{"compound": "bare AlN(10-10)", "system": "surface Al atom (bonded to 3 N, and to N of the adsorbate; level with the adsorbate-free surface's top heavy atom; one of 3 alike) beside the adsorbed product of the step Hf(NMe2)4 → Hf(NMe2)3* + NMe2*, coverage 1.08 per nm²", "method": "PBEsol ΔSCF on r2SCAN+rVV10 geometries", "remark": "its lab check passed, but had no case like this; the product may have lower forms", "Al 2p3/2 BE shift from the substrate signal [eV]": 0.36}
{"compound": "unsupported w-ZnO(11-20) film (P6_3mc, 10 cation layers)", "system": "with 4 H2O taken up on each face per 29 Å² cell", "method": "one-shot HSE06 on r2SCAN+rVV10 orbitals and geometries", "remark": "not checked against measurements", "0 K formation energy E_form relative to wurtzite bulk (P63mc) and H2O(g) [meV per cation]": -104.6}
{"compound": "cubic GaSb", "space_group": "F-43m", "system": "shear displacement of 1/2[1-10] across the (111) slip plane, in the shuffle set, under 3% tensile strain along the plane's normal, counting the work against that constant stress", "method": "HSE06 on r2SCAN geometries", "remark": "not checked against measurements; the cell has little or no gap", "γ_usf, relaxed parallel as well as perpendicular to the slip plane [mJ/m²]": 1021}
{"compound": "diamond cubic Si", "space_group": "Fd-3m", "system": "In on Si's site next to a vacancy of Si, charge -2, spin 1/2, about C2h symmetry, nucleus: Si with 3 Si at 2.34 to 2.39 Å and 1 In at 2.83 Å, with the most spin, mean of 4 alike", "method": "r2SCAN on HSE06 geometries", "remark": "the isotropic part lacks core polarization", "²⁹Si isotropic hyperfine coupling constant [MHz]": -168, "²⁹Si anisotropic HFCC A_aniso (A∥ = A_iso + 2A_aniso) [MHz]": -16.5}
{"compound": "the gas-phase protolysis SiCl4 + (CH3)3CNH2 → SiCl3NHC(CH3)3 + HCl", "method": "ωB97M-V//ωB97X-D3(BJ)", "heat of reaction ΔH at 298 K [kJ mol⁻¹]": 7.3, "reaction Gibbs energy Δ_rG at 100 °C and 1 bar [kJ mol⁻¹]": 12.3, "reaction Gibbs energy Δ_rG at 200 °C and 1 bar [kJ mol⁻¹]": 14.2, "reaction Gibbs energy Δ_rG at 300 °C and 1 bar [kJ mol⁻¹]": 16.0, "reaction Gibbs energy Δ_rG at 400 °C and 1 bar [kJ mol⁻¹]": 17.8}
{"compound": "gaseous CF3SO3H", "system": "name: trifluoromethanesulfonic acid", "method": "r2SCAN-D4//ωB97X-D3(BJ)", "adiabatic ionisation energy [eV]": 11.01}
{"compound": "monoclinic GaInO4Zn", "space_group": "P2/m", "system": "Ga-site Sn neighboring interstitial O, Ga and Zn ordered in rows, charge 0, spin 1/2, about C1 symmetry, nucleus: Sn with 6 O at 2.00 to 2.21 Å, part of the defect, 3.9 Å from the atom with the most spin", "method": "DD-PBE0 on HSE06 geometries", "remark": "this charge is never the stable one; the isotropic part lacks core polarization", "isotropic component of the tin-119 hyperfine tensor [MHz]": 124, "axial component b of the tin-119 hyperfine tensor (A∥ = A_iso + 2b) [MHz]": -4.54}
{"compound": "gaseous SiOBr⁺", "system": "cation of: bromooxosilicon", "method": "ωB97M-V//ωB97X-D3(BJ)", "multiplicity of the electronic ground state": 1}